- wurtzite Al0.75Sc0.25N co-doped with Ca (8.33% of cation sites) and Hf (8.33% of cation sites), fully relaxed Al28Sc12Hf4Ca4N48 supercell, one special quasi-random structure: LDA (remark: the same calculation in HSE06 missed its lab check) calculated bandgap (counting any defect levels) 2.1 eV
- clean CoSi2(111) surface with Si–Co–Si trilayer termination, Cl atom (bonded to Zr; one of 2 alike) of intact adsorbed ZrCl4, 0.91 nm⁻² coverage: r2SCAN+rVV10 (remark: at best metastable, as a reacted form is lower) Cl–Zr bond length 2.37 Å, z coordinate relative to the highest non-hydrogen atom of the slab without adsorbate 3.2 Å
- amorphous InGaZnO4 of low density (4.75 g/cm³), O atom (of a hydroxyl; neighbours Ga at 1.90 Å (which has 4 O), Zn at 2.07 Å (5 O), In at 2.52 Å (5 O); H at 0.972 Å; 0.97 Å from the defect) at interstitial H (charge -1; as a hydroxyl; nearest metals Ga at 2.5 Å, Zn at 2.5 Å, Ga at 2.9 Å, Zn at 2.9 Å and Zn at 3.2 Å): HSE06 ΔSCF on r2SCAN geometries (remark: a learned potential made the glass; metals trap two of the electrons, and in HSE06 such forms are almost never as stable as charge +1; includes a lasting rearrangement of the glass; without the cell's charged background, about 0.2 eV higher per unit of positive charge) O 1s binding energy relative to the average for oxygen in the defect-free film 1.43 eV
- Si44N62H26 model of a-SiN:H with 20% hydrogen content, one Ar atom, at the diffusion-path bottleneck for a single cell, surrounding ring of 7 Si and 7 N, nearest atom of the undisturbed glass 1.72 Å from the centre, closest gas–glass pair Ar–H at 2.33 Å: rev-vdW-DF2 on r2SCAN+rVV10 geometries (remark: not checked against measurements; the glass is a bond-switching model; bonds of the glass change) bottleneck energy of the easiest permeation path through the glass, relative to the permeant in vacuum 3.11 eV, diffusion activation energy ED (maximum along the most favourable pathway through the glass, measured from the most stable site) 2.58 eV
- bare Cu(111), reaction HfCp(NMe2)3 → C11H22HfN3* + H* (by C-H scission; HfCp(NMe2)3 = (cyclopentadienyl)tris(dimethylamido)hafnium) at a full inhibitor layer of ethanethiol (bound by EtSH → C2H5S* + ½ H2; 6.1 per nm²), less one molecule per cell,, 1.48 nm² cell, gas at 10 Pa: transition-state theory on optB88-vdW//r2SCAN+rVV10 (remark: not checked against measurements; the inhibitors move aside, over an unknown barrier; with estimated vibrations) Arrhenius activation energy of the surface reaction starting from the adsorbed state at 250 °C 1.58 eV, common logarithm of the forward reaction rate coefficient (per second, from the adsorbed state) at 250 °C -2.5, log10 γ (γ = reaction probability per collision) at 250 °C -13.2
- H-terminated Si(110) except at the reaction site, reaction SiH2Cl2(g) → SiH2Cl* + Cl* (dissociative adsorption) at two bonded surface atoms (bare Ge and bare Ge), 1.25 nm² slab cell: r2SCAN+rVV10 d(Si–Ge) at the TS (bond formed) 2.67 Å, d(Cl–Ge) at the TS (bond formed) 2.40 Å, transition-state interatomic distance of the Si–Cl bond broken in the reaction 2.35 Å, lower bound on the imaginary frequency of the transition state 129 cm-1
- the reaction CHCHCC* → CHCHC* + C* on Al-terminated Al3Ti(110): r2SCAN+rVV10//rev-vdW-DF2 (remark: the same calculation in rev-vdW-DF2 missed its lab check) activation barrier relative to the adsorbed reactant 1.41 eV
- bare W(110), reaction SiH4 → SiH3* + H* (dissociative adsorption), 1.13 nm² cell: rev-vdW-DF2//r2SCAN+rVV10 (remark: r2SCAN+rVV10 missed its lab check on barriers) Ea (relative to the adsorbed state) 0.02 eV, ΔETS with reactants at infinite separation as reference -2.63 eV, reverse barrier 0.36 eV
- GaN(0001), with NH2 on three in four of the top Ga atoms and NH3 on the rest, band of the N-H stretch of hydrogen-bonded NH2 bonded to Ga (3 modes per cell), 1.0 nm² cell: rev-vdW-DF2 (remark: the slab has an unscreened polarization field) mean bond length ⟨r⟩ of the stretching bonds 1.035 Å
- bare Au(111), ordered monolayer of the alkyne C20H38 (R-C≡CH → RCC* + ½ H2, R = octadecyl), 4.58 molecules per nm², 1 per cell: rev-vdW-DF2 (remark: this kind of calculation missed its lab check; such tilts were far too large; without the herringbone reconstruction) angle between the chain axis and the surface normal 39 degrees
- amorphous gallium-zinc oxide (1:2 Ga:Zn), O atom (bonded to 2 Ga and 2 Zn; to 2 Ga and 1 Zn without the defect; 3.73 Å from the defect) at interstitial H (charge +1; as a hydroxyl; nearest metals Zn at 2.5 Å, Zn at 2.5 Å, Zn at 2.5 Å, Zn at 2.9 Å and Ga at 2.9 Å): r2SCAN (remark: not checked against measurements; a learned potential made the glass; without the cell's charged background, about 0.2 eV higher per unit of positive charge; with the core hole its sign may differ) O 1s binding energy shift in the initial-state approximation, relative to the O mean in the pristine film 0.95 eV, defect-induced initial-state shift in the O 1s binding energy of the same atom 0.67 eV
- rhombohedral LaAlO3 [R-3c], carbon hopping between interstitial positions, path: the lowest for long-range travel within one plane, charge +4: PBEsol (remark: rough, as the host's stress is far from linear; a rival form or path lies close; depends on the cell's size; not checked against measurements) lowest eigenvalue of the saddle-point elastic dipole tensor relative to the orientation-averaged ground state (positive for lattice expansion) -13.0 eV, middle principal value of the elastic dipole difference between the transition state and the orientational average of the ground state, positive for expansion 3.3 eV, largest principal value of the saddle-point elastic dipole tensor relative to the orientationally averaged ground-state dipole tensor (positive for lattice expansion) 24.6 eV